{"compound": "monoclinic PtZrTaNbS8", "space_group": "P2/m", "method": "PBE+D3(BJ)", "mean distance from the Pt site to its 6 nearest neighbours [Å]": 2.417}